| Compound | Symmetry | System | Method | Remark | Result |
|---|---|---|---|---|---|
| a-In–Ga–Zn–O with cation ratio In:Ga:Zn = 2:1:2 | - | In atom (neighbours O at 2.14, 2.16, 2.16, 2.23 and 2.27 Å; H at 1.92 Å; nearest metal Zn at 3.08 Å; 1.92 Å from the defect) at an O vacancy holding one H (charge -1; as H on metal; the missing O was bonded to 2 In and 2 Zn; nearest metals Zn at 2.0 Å, In at 2.1 Å, In at 2.3 Å, Zn at 2.4 Å and Ga at 2.7 Å) | LAK ΔSCF on r2SCAN geometries | not checked against measurements; a learned potential made the glass; it may ionize in a larger cell; metals trap two of the electrons, and in HSE06 such forms are almost never as stable as charge +1; without the cell's charged background, about 0.2 eV higher per unit of positive charge | In 3d core-level binding energy shift relative to the In average in the defect-free film 0.21 eV |
| a-In–Ga–Zn–O with cation ratio In:Ga:Zn = 1:3:6 | - | O atom (bonded to 2 Ga and 2 Zn at 1.87 to 2.13 Å), defect-free, melt-quenched sample 1 | HSE06 on r2SCAN geometries | such values missed their lab check; a learned potential made the glass | C_Q(¹⁷O) 4.32 MHz |
| NH2NH on NH-precovered Rh(111) (4.0 NH/nm²) | - | slab cell with a surface area of 1.01 nm² | rev-vdW-DF2 | this method missed its lab check on clean surfaces | ΔE_form (ref. NH3(g) and H2(g)) 0.94 eV; E_ads − E_ads(clean surface), positive if weaker 0.49 eV |
| glassy InGaZnO4 | - | O atom (neighbours Ga at 1.95 Å (which has 4 O), Zn at 2.11 Å (4 O), Zn at 2.17 Å (5 O), In at 2.20 Å (5 O); 2.24 Å from the defect) at an O vacancy (charge +2; the missing O was bonded to 1 In, 1 Ga and 2 Zn; nearest metals Zn at 1.9 Å, Ga at 2.4 Å, Zn at 2.5 Å, In at 2.6 Å and Ga at 3.4 Å) | HSE06 on r2SCAN geometries | such values missed their lab check; a learned potential made the glass; includes a lasting rearrangement of the glass | C_Q(¹⁷O) -3.03 MHz; asymmetry parameter of the nuclear quadrupole interaction 0.59 |
| 4H-SiC(0001), with one H on each top Si atom, after adsorbing 2.0 HF per nm² | - | removal of one surface atom as SiF(g), 0.98 nm² slab cell | RPBE//r2SCAN+rVV10 | not checked against measurements; a rebuilt layer, which a real surface needn't reach; an upper bound; on the hexagonally stacked one of this polytype's two terraces | lowest removal energy found among the sites, with any ligands supplied by the surface 7.29 eV |
| amorphous In-Zn oxide (In:Zn = 1:3) | - | O atom (neighbours Zn at 1.98 Å (which has 4 O), In at 2.06 Å (5 O), Zn at 2.07 Å (4 O), In at 2.17 Å (5 O); 3.47 Å from the defect) at an O vacancy (charge +2; the missing O was bonded to 1 In and 3 Zn; nearest metals Zn at 1.7 Å, In at 2.0 Å, Zn at 2.6 Å, Zn at 3.1 Å and Zn at 3.2 Å) | r2SCAN with half a core hole | such values missed their lab check; a learned potential made the glass | oxygen K-edge absorption threshold shift ΔE relative to the same atom in the absence of the defect -0.32 eV; ΔE_centroid (O K-edge XAS, relative to the same atom without the defect) 0.27 eV |
| Si* + TaF5* → SiF* + TaF4* on Si-terminated TaSi2(10-12) | - | - | RPBE//rev-vdW-DF2 | this method puts whole depositions too far uphill | ΔE_rxn (species adsorbed separately) -0.48 eV |
| alpha-quartz SiO2 | P3221 | H_{i}-Mg_{Si} associate, spin state with total moment 0 μB for defect charge +1 and 1 μB for defect charge 0, metastable form of the defect at charge 0 | HISS | it has rearranged away from the named sites; a lower electronic state was found; such values missed their lab check | relaxation energy in charge state +1, from the equilibrium geometry of charge state 0 3.85 eV; relaxation energy in charge state 0, from the equilibrium geometry of charge state +1 5.45 eV |
| gaseous Rh(NO) | - | name: nitrosylrhodium | ωB97X-D3(BJ) | - | vibrational zero-point energy 0.170 eV |
| 6-atom Rh cluster on CH3-terminated Si(111), with one CH3 per top-layer Si atom | - | lowest-energy structure found, unreacted with the surface | r2SCAN+rVV10 | this method missed its lab check; may include a change of the surface itself; an atom lies within the surface; includes the cost of raising sunken adatoms to the surface; rests on an intact structure that is metastable against reacting with the surface | island binding energy per atom with respect to well-separated adatoms (> 0 if bound) -1.49 eV; energy to remove one atom from the cluster as an isolated adatom -1.01 eV |
| breaking of the O–Si bond of surface-bound SiO, giving O* and Si*, on Ru(0001) predosed to 15.7 Si per nm² | - | slab cell with a surface area of 1.02 nm² | rev-vdW-DF2 | not checked against measurements; the layer is metastable | ΔE_rxn (species adsorbed separately) 0.27 eV |
| Al(CH3)3 adsorbed on the Al-terminated Al3Ta(110) surface | - | - | RPBE//rev-vdW-DF2 | the same calculation in rev-vdW-DF2 missed its lab check; some starts fell apart, so it may be short-lived | binding energy to the surface (negative if bound) -0.26 eV; E_form (ref. Al(s), CH4(g), H2(g)) 1.84 eV |
| an isolated pair of neutral He and N atoms | - | lowest electronic state found, head-on collision, by centre-of-mass energy | scalar-relativistic ωB97M-V | not checked against measurements | turning-point distance for a collision energy of 1 eV 1.641 Å; turning-point distance for a collision energy of 3 eV 1.324 Å; turning-point distance for a collision energy of 10 eV 0.738 Å; turning-point distance for a collision energy of 30 eV 0.547 Å; turning-point distance for a collision energy of 100 eV 0.3746 Å; turning-point distance for a collision energy of 300 eV 0.2348 Å |
| bare AlN(10-10) | - | recoil ejection of N from the surface, kick along the outward normal to the N atom, which has 4 N-Al bonds to the surface and lies 0.84 Å below the highest atom, 0.93 nm² cell at 0 K | r2SCAN molecular dynamics | not checked against measurements | outward kinetic energy of the emitted nitrogen atom far from the surface, estimated for a recoil of 12.51 eV 0.23 eV; outward kinetic energy of the emitted nitrogen atom far from the surface, estimated for a recoil of 14.52 eV 2.85 eV |
| amorphous indium zinc oxide with an atomic In:Zn ratio of 5:1 | - | In atom (bonded to 5 O at 2.04 to 2.35 Å), defect-free, melt-quenched sample 2 | HSE06 on r2SCAN geometries | such values missed their lab check, which had only other elements; a learned potential made the glass | ¹¹⁵In NQCC (C_Q) 282 MHz |
| gas-phase dissociative ionization e⁻ + Al(CH2tBu)Cl2 → Al(CH2tBu)Cl⁺ + Cl + 2 e⁻ | - | - | B2GP-PLYP-D3(BJ)//ωB97X-D3(BJ) | not checked against measurements | thermochemical threshold at 0 K 11.43 eV |
| the aqueous cleavage of the In-O bond of In(OH)2(H2O)-OSi(OH)3 (a cluster model of a silicate of In) by acid hydrolysis with H3O⁺ | - | 3 further explicit waters, etchant at 1 mol/L, hydrolysis | LC-ωPBE-D3(BJ)/SMD//B3LYP-D4 | this method missed its lab check; the metal has fewer neighbors than in many solids, so may react far more easily than its film; the metal may hold too few waters; ωB97M-V's barriers on metals are below measured ones; forms with a further bridge, which can be much lower, were left out | Gibbs free energy barrier at 25 °C (largest rise from the reactants or any preceding minimum) 41.0 kJ/mol; per-bond log10 TST rate (rate in s⁻¹) for 1 M etchant at T = 25 °C 5.6 |
| bare α-Al2O3 (0001) substrate | - | Si atom (bonded to 3 O of the surface) of reacted SiF2 (split into Si (on O) and 2 × F (on Al)), at a coverage of 0.73/nm² | HSE06 ΔSCF on r2SCAN+rVV10 geometries | its lab check passed, but had no case like this; other products may be lower | Si 2p3/2 XPS peak position on a binding-energy scale zeroed at the adsorbate-free surface's vacuum level and calibrated with one measured line 106.57 eV |
| beta-Si3N4 | P63/m | P_{Si}-B_{Si} associate, charge -1, spin 1/2, about C1 symmetry, nucleus: Si with 4 N at 1.75 to 1.79 Å, 2.52 Å from the atom with the most spin | r2SCAN on HSE06 geometries | this charge is never the stable one; the isotropic part lacks core polarization | ²⁹Si isotropic hf coupling (A_xx + A_yy + A_zz)/3 -8.21 MHz; ²⁹Si dipolar hyperfine coupling T (A∥ = a_iso + 2T) -10.9 MHz |
| interstitial F in amorphous In-Ga oxide (In:Ga = 2:1) | - | charge -1, as a fluoride ion, with F bonded to In at 2.21 Å, In at 2.22 Å, In at 2.65 Å | DFT-r2SCAN | a learned potential made the glass | highest harmonic vibrational frequency of the defect atoms (host fixed) 312 1/cm; net Bader charge of that fluorine atom -0.80 e |
| cubic CaF2 | Fm-3m | point defect V_{F}, charge +1, atom: Ca with 7 F at 2.25 to 2.31 Å, 2.5 Å from the defect | r2SCAN ΔSCF | such values missed their lab check, which had only other elements | change in calcium 2p binding energy from its perfect-crystal value 0.42 eV; Ca 2p BE shift due to initial-state effects, relative to the perfect lattice 0.42 eV; final-state term of the Ca 2p CLS (referenced to the defect-free bulk) 0.00 eV |
| CH3C(C)C(CH)CH3 on the Ru/Si-terminated CsCl-type RuSi(110) surface | - | - | r2SCAN+rVV10//rev-vdW-DF2 | the same calculation in rev-vdW-DF2 missed its lab check | ΔE_form (ref. CH4(g) and H2(g)) 6.54 eV |
| POF3* dissociation to PF2O* + F* at the (111) surface of iridium | - | - | optB88-vdW//rev-vdW-DF2 | not checked against measurements | ΔE_rxn (species adsorbed separately) -0.62 eV |
| gas-phase reaction BCl2(NiPr2) → BHCl2 + iPrN=CMe2 | - | - | transition-state theory on r2SCAN-D4//PBE0-D3(BJ) | not checked against measurements | log10 of the high-pressure-limit unimolecular rate constant k∞ in s⁻¹ at 200 °C -8.1; log10 of the high-pressure-limit unimolecular rate constant k∞ in s⁻¹ at 300 °C -4.3; log10 of the high-pressure-limit unimolecular rate constant k∞ in s⁻¹ at 400 °C -1.6 |
| NH2* on Al-terminated γ-TiAl(110) | - | slab cell with a surface area of 1.37 nm² | rev-vdW-DF2 | not checked against measurements; at best metastable in rev-vdW-DF2; a forced packing, past saturation | mean energy of formation per adsorbate from NH3(g) and H2(g) at 17.5 per nm² -0.06 eV |
| HfO2 with the monoclinic P21/c structure, Yb acceptors on 12.5% of the cation sublattice, O-site vacancies (3.12%) providing charge compensation | - | fully relaxed, single Hf28Yb4O62 SQS | DFT-r2SCAN | not checked against measurements | total energy relative to the ferroelectric orthorhombic phase (Pca21) -40.2 meV per formula unit |
| interstitial O at the (011) TB in C54-type TiSi2 | - | areal solute density 1/1.13 nm⁻², indices referred to a cell with a < b < c | RPBE | not checked against measurements | change in ideal work of separation per segregant atom, Rice-Wang thermodynamic model, segregant remaining at its as-fractured site (negative if embrittling) -2.81 eV |
| Mo(110), with half a layer of O in threefold hollows (2×1) | - | surface Mo atom (bonded to 2 O and 10 Mo, and to N of the adsorbate; 1.0 Å below the adsorbate-free surface's top heavy atom) beside intact adsorbed ZrCp(NMe2)3, coverage 0.89 per nm² | r2SCAN ΔSCF on r2SCAN+rVV10 geometries | its lab check passed, but had no case like this; at best metastable, as a reacted form is lower | Mo 3d5/2 binding energy (referenced to the Fermi level, calibrated to one measured line) 228.32 eV; Mo 3d5/2 relative binding energy (substrate line set to zero) 0.42 eV; initial-state component of the Mo 3d5/2 binding energy shift with respect to the substrate line 0.44 eV; final-state (screening) contribution to the Mo 3d5/2 binding energy shift from the substrate line -0.02 eV |
| Σ3 (112)[1-10] symmetric tilt grain boundary of CsCl-structured NiAl with substitutional Si on Al sites | - | areal solute density 1.24 atoms/nm² | DFT-r2SCAN | - | min. Si-Ni interatomic distance, d_min 2.33 Å; min. Si-Al interatomic distance, d_min 2.60 Å; increase in normal expansion over the pure, solute-free grain boundary -0.02 Å |
| free sheet of graphene | - | one impact of a neutral 35 eV Ar atom, normal incidence, impact parameters 1.10 and 1.11 Å to two top-layer C atoms, slab at 0 K, depth measured from the topmost host atom, positive inward | r2SCAN molecular dynamics | one trajectory, not a mean | distance from the projectile to the nearest atom at 1 fs 3.40 Å; distance from the projectile to the nearest atom at 6 fs 2.80 Å; distance from the projectile to the nearest atom at 11.1 fs 2.23 Å; distance from the projectile to the nearest atom at 16.7 fs 1.80 Å; distance from the projectile to the nearest atom at 19.5 fs 1.72 Å; distance from the projectile to the nearest atom at 27.1 fs 1.86 Å |
| Al2O3/In0.5Ga0.5As(110) | - | Ga atom (bonded to 3 As at 2.43 to 2.46 Å; 1.1 Å into the In0.5Ga0.5As from the interface) in a stack | PBEsol ΔSCF on HSE06 geometries | atoms' shifts narrowly missed their lab check; one small model of the interface; the alloy is an ordered stand-in | Ga 2p chemical shift from the average binding energy in the bulk-like region of the In0.5Ga0.5As 0.25 eV; initial-state Ga 2p binding-energy shift with respect to the average line position in the In0.5Ga0.5As interior 0.13 eV; total minus initial-state Ga 2p core-level shift (both relative to the mean line inside the In0.5Ga0.5As) 0.12 eV |
| isolated neutral As–Sn diatomic system | - | spin-polarized (unrestricted), lowest state found | scalar-relativistic Hartree-Fock | unlike r2SCAN's | N_α − N_β at R = 0.4 Å 3 |